Computed values

| Formula | Space group | Functional | Result |
|---|---|---|---|
| CsTaN2 | No. 122 | DFT (r2SCAN) | principal EFG component V_zz at the Cs site 1.58 ×10²¹ V/m²; EFG asymmetry parameter η at the Cs site 0.00; Cs quadrupolar coupling magnitude 0.131 MHz; highest zero-field quadrupole resonance frequency of the Cs nuclei 0.028 MHz; principal EFG component V_zz at the Ta site 2.14 ×10²¹ V/m²; EFG asymmetry parameter η at the Ta site 0.00 |
| Sn(BF4)I | No. 12 | r2SCAN+rVV10 | principal EFG component V_zz at the I site -39.4 ×10²¹ V/m²; EFG asymmetry parameter η at the I site 0.29; I quadrupolar coupling magnitude 656 MHz; highest zero-field quadrupole resonance frequency of the I nuclei 194 MHz |
| RbMoO2(AsO4) | No. 70 | DFT (r2SCAN) | principal EFG component V_zz at the Rb site -4.01 ×10²¹ V/m²; EFG asymmetry parameter η at the Rb site 0.18; Rb quadrupolar coupling magnitude 13.0 MHz; highest zero-field quadrupole resonance frequency of the Rb nuclei 6.52 MHz; principal EFG component V_zz at the Mo site -5.35 ×10²¹ V/m²; EFG asymmetry parameter η at the Mo site 0.58 |
| WFeP | No. 62 | DFT (r2SCAN) | principal EFG component V_zz at the W site -14.2 ×10²¹ V/m²; EFG asymmetry parameter η at the W site 0.12; principal EFG component V_zz at the Fe site -1.06 ×10²¹ V/m²; EFG asymmetry parameter η at the Fe site 0.22; principal EFG component V_zz at the P site 0.98 ×10²¹ V/m²; EFG asymmetry parameter η at the P site 0.60 |
| Cs3Au2Br | No. 123 | DFT (r2SCAN) | principal EFG component V_zz at the Br site 1.33 ×10²¹ V/m²; EFG asymmetry parameter η at the Br site 0.00; Br quadrupolar coupling magnitude 9.93 MHz; highest zero-field quadrupole resonance frequency of the Br nuclei 4.97 MHz |
| In5Sn2Bi | Pbam | DFT (r2SCAN) | principal EFG component V_zz at the Sn site -6.29 ×10²¹ V/m²; EFG asymmetry parameter η at the Sn site 0.61; principal EFG component V_zz at the Bi site 32.8 ×10²¹ V/m²; EFG asymmetry parameter η at the Bi site 0.85; Bi quadrupolar coupling magnitude 334 MHz; highest zero-field quadrupole resonance frequency of the Bi nuclei 52.3 MHz |
| KMgNpCl6 | No. 163 | r2SCAN+U | principal EFG component V_zz at the K site -0.29 ×10²¹ V/m²; EFG asymmetry parameter η at the K site 0.00; K quadrupolar coupling magnitude 0.417 MHz; highest zero-field quadrupole resonance frequency of the K nuclei 0.208 MHz; principal EFG component V_zz at the Mg site -0.029 ×10²¹ V/m²; EFG asymmetry parameter η at the Mg site 0.00 |
| ScPdSn2 | No. 123 | DFT (r2SCAN) | principal EFG component V_zz at the Sc site 0.25 ×10²¹ V/m²; EFG asymmetry parameter η at the Sc site 0.00; Sc quadrupolar coupling magnitude 1.32 MHz; highest zero-field quadrupole resonance frequency of the Sc nuclei 0.283 MHz; principal EFG component V_zz at the Pd site 0.61 ×10²¹ V/m²; EFG asymmetry parameter η at the Pd site 0.00 |
| Mg3Ir3Ga2B | No. 189 | DFT (r2SCAN) | principal EFG component V_zz at the Mg site -0.40 ×10²¹ V/m²; EFG asymmetry parameter η at the Mg site 0.71; Mg quadrupolar coupling magnitude 1.93 MHz; highest zero-field quadrupole resonance frequency of the Mg nuclei 0.535 MHz; principal EFG component V_zz at the Ga site 13.6 ×10²¹ V/m²; EFG asymmetry parameter η at the Ga site 0.00 |
| SrMg3Zn2 | No. 12 | DFT (r2SCAN) | principal EFG component V_zz at the Sr site 1.86 ×10²¹ V/m²; EFG asymmetry parameter η at the Sr site 0.61; Sr quadrupolar coupling magnitude 13.7 MHz; highest zero-field quadrupole resonance frequency of the Sr nuclei 2.22 MHz |
| SrAcCoO4 | No. 40 | r2SCAN+U | principal EFG component V_zz at the Sr site -2.45 ×10²¹ V/m²; EFG asymmetry parameter η at the Sr site 0.52; Sr quadrupolar coupling magnitude 18.1 MHz; highest zero-field quadrupole resonance frequency of the Sr nuclei 2.95 MHz; principal EFG component V_zz at the Co site 10.8 ×10²¹ V/m²; EFG asymmetry parameter η at the Co site 0.45 |
| ZnAlF6 | No. 148 | DFT (r2SCAN) | principal EFG component V_zz at the Zn site -0.09 ×10²¹ V/m²; EFG asymmetry parameter η at the Zn site 0.00; Zn quadrupolar coupling magnitude 0.275 MHz; highest zero-field quadrupole resonance frequency of the Zn nuclei 0.082 MHz; principal EFG component V_zz at the Al site -0.05 ×10²¹ V/m²; EFG asymmetry parameter η at the Al site 0.00 |
| LiCrF4 | No. 14 | r2SCAN+U | principal EFG component V_zz at the Li site 0.134 ×10²¹ V/m²; EFG asymmetry parameter η at the Li site 0.40; Li quadrupolar coupling magnitude 0.129 MHz; highest zero-field quadrupole resonance frequency of the Li nuclei 0.066 MHz; principal EFG component V_zz at the Cr site -6.07 ×10²¹ V/m²; EFG asymmetry parameter η at the Cr site 0.13 |
| C18H18ClFeN | No. 2 | r2SCAN+rVV10 | principal EFG component V_zz at the N site -11.0 ×10²¹ V/m²; EFG asymmetry parameter η at the N site 0.04; N quadrupolar coupling magnitude 5.44 MHz; highest zero-field quadrupole resonance frequency of the N nuclei 4.14 MHz; principal EFG component V_zz at the Fe site 11.8 ×10²¹ V/m²; EFG asymmetry parameter η at the Fe site 0.01 |
| Ga2PbAt6 | No. 146 | r2SCAN+rVV10 | principal EFG component V_zz at the Pb site -3.15 ×10²¹ V/m²; EFG asymmetry parameter η at the Pb site 0.00 |
| MoNiAs2 | No. 194 | DFT (r2SCAN) | principal EFG component V_zz at the Mo site -1.61 ×10²¹ V/m²; EFG asymmetry parameter η at the Mo site 0.00; Mo quadrupolar coupling magnitude 0.856 MHz; highest zero-field quadrupole resonance frequency of the Mo nuclei 0.257 MHz; principal EFG component V_zz at the Ni site -1.40 ×10²¹ V/m²; EFG asymmetry parameter η at the Ni site 0.00 |
| KHgAlF6 | No. 163 | DFT (r2SCAN) | principal EFG component V_zz at the K site -0.27 ×10²¹ V/m²; EFG asymmetry parameter η at the K site 0.00; K quadrupolar coupling magnitude 0.400 MHz; highest zero-field quadrupole resonance frequency of the K nuclei 0.200 MHz; principal EFG component V_zz at the Al site 0.152 ×10²¹ V/m²; EFG asymmetry parameter η at the Al site 0.00 |
| Ta4CuGe | P4/mcc | DFT (r2SCAN) | principal EFG component V_zz at the Ta site 11.8 ×10²¹ V/m²; EFG asymmetry parameter η at the Ta site 0.25; Ta quadrupolar coupling magnitude 908 MHz; highest zero-field quadrupole resonance frequency of the Ta nuclei 193 MHz; principal EFG component V_zz at the Cu site 1.01 ×10²¹ V/m²; EFG asymmetry parameter η at the Cu site 0.00 |
| LiLa2HO3 | No. 71 | DFT (r2SCAN) | principal EFG component V_zz at the Li site -0.29 ×10²¹ V/m²; EFG asymmetry parameter η at the Li site 0.41; Li quadrupolar coupling magnitude 0.283 MHz; highest zero-field quadrupole resonance frequency of the Li nuclei 0.145 MHz; principal EFG component V_zz at the La site -10.6 ×10²¹ V/m²; EFG asymmetry parameter η at the La site 0.90 |
| AgInZrBr6 | No. 163 | r2SCAN+rVV10 | principal EFG component V_zz at the Zr site -0.39 ×10²¹ V/m²; EFG asymmetry parameter η at the Zr site 0.00; Zr quadrupolar coupling magnitude 1.67 MHz; highest zero-field quadrupole resonance frequency of the Zr nuclei 0.501 MHz; principal EFG component V_zz at the Br site 12.2 ×10²¹ V/m²; EFG asymmetry parameter η at the Br site 0.88 |
| ZnPd(NH3)4(C2O4)2·4H2O | I222 | r2SCAN+rVV10 | principal EFG component V_zz at the N site -2.76 ×10²¹ V/m²; EFG asymmetry parameter η at the N site 0.24; N quadrupolar coupling magnitude 1.36 MHz; highest zero-field quadrupole resonance frequency of the N nuclei 1.10 MHz; principal EFG component V_zz at the Zn site 3.03 ×10²¹ V/m²; EFG asymmetry parameter η at the Zn site 0.10 |
| NaPdPb | No. 69 | DFT (r2SCAN) | principal EFG component V_zz at the Na site -1.59 ×10²¹ V/m²; EFG asymmetry parameter η at the Na site 0.37; Na quadrupolar coupling magnitude 4.01 MHz; highest zero-field quadrupole resonance frequency of the Na nuclei 2.05 MHz; principal EFG component V_zz at the Pd site -6.96 ×10²¹ V/m²; EFG asymmetry parameter η at the Pd site 0.68 |
| Tl2TeBr6 | No. 128 | r2SCAN+rVV10 | principal EFG component V_zz at the Tl site 7.75 ×10²¹ V/m²; EFG asymmetry parameter η at the Tl site 0.45; principal EFG component V_zz at the Te site 2.02 ×10²¹ V/m²; EFG asymmetry parameter η at the Te site 0.00 |
| Sr2CaRh4As3 | No. 115 | DFT (r2SCAN) | principal EFG component V_zz at the Sr site 3.25 ×10²¹ V/m²; EFG asymmetry parameter η at the Sr site 0.67; Sr quadrupolar coupling magnitude 23.9 MHz; highest zero-field quadrupole resonance frequency of the Sr nuclei 3.84 MHz; principal EFG component V_zz at the Ca site 3.01 ×10²¹ V/m²; EFG asymmetry parameter η at the Ca site 0.00 |